{"formula": "single oxygen vacancy with an added NH unit near the amorphous Al2O3/amorphous InGa3Zn2O8 heterointerface", "case": "0.7 Å into the amorphous Al2O3 from interface 1", "xc": "r²SCAN", "remark": "one site in one model; this method missed its lab check", "N-H bond length, charge state 0 [Å]": 1.016, "harmonic N-H bond-stretching frequency, q = 0 [1/cm]": 3467, "anharmonic N-H stretch wavenumber, charge state 0 [1/cm]": 3303, "harmonic ω(N-D) at charge state 0 [1/cm]": 2533, "anharmonic N-deuterium stretching vibrational frequency in the 0 charge state [1/cm]": 2446}
{"formula": "nitrogen dangling bond (two silicon neighbors) with added hydrogen close to the interface between Si3N4 and (001) silicon", "case": "0.4 Å into the amorphous Si3N4 from interface 1", "xc": "r²SCAN", "remark": "one site in one model; this method missed its lab check", "N-H bond length, charge state 0 [Å]": 1.014, "harmonic N-H bond-stretching frequency, q = 0 [1/cm]": 3489, "anharmonic N-H stretch wavenumber, charge state 0 [1/cm]": 3329, "harmonic ω(N-D) at charge state 0 [1/cm]": 2549, "anharmonic N-deuterium stretching vibrational frequency in the 0 charge state [1/cm]": 2463}